Computed values

gold grain-boundary diffusion along the CSL Σ5 (210)[001] symmetric tilt boundary in face-centred cubic copper was studied in RPBE (remark: the same calculation in r2SCAN missed its lab check), where its energy of substitutional Au relative to the lowest-energy Au configuration there equals 0.00 eV, its energy difference between the substitutional Au–vacancy pair on Cu sites and the most stable state of Au there equals 0.24 eV and its interstitial or interstitialcy Au defect energy, with the most stable Au state there as zero equals 0.28 eV.